First-principles data

Task: estimate the B3LYP-D4/C-PCM with no outer waters result for the aqueous [RuF3(OH)3]²⁻ ion (octahedral, triplet).
Answer: shortest bond length from Ru to F 1.970 Å, longest bond length from Ru to F 2.030 Å, shortest bond length from Ru to hydroxide 1.938 Å and longest bond length from Ru to hydroxide 1.964 Å

Task: estimate the B3LYP-D4/C-PCM with no outer waters result for aqueous [RuF6(H2O)] (pentagonal bipyramidal, triplet).
Answer: shortest bond length from Ru to F 1.855 Å, longest bond length from Ru to F 1.887 Å and bond length from Ru to water 2.112 Å

Task: estimate the B3LYP-D4/C-PCM with no outer waters result for [RuF3(OH)(H2O)2] (solvent: water) (octahedral, triplet).
Answer: shortest bond length from Ru to F 1.898 Å, longest bond length from Ru to F 1.927 Å, bond length from Ru to hydroxide 1.903 Å, shortest bond length from Ru to water 2.074 Å and longest bond length from Ru to water 2.138 Å

Task: estimate the B3LYP-D4/C-PCM with no outer waters result for aqueous [RuF3(OH)2(H2O)]⁻ (octahedral, triplet).
Answer: shortest bond length from Ru to F 1.921 Å, longest bond length from Ru to F 2.007 Å, shortest bond length from Ru to hydroxide 1.918 Å, longest bond length from Ru to hydroxide 1.945 Å and bond length from Ru to water 2.142 Å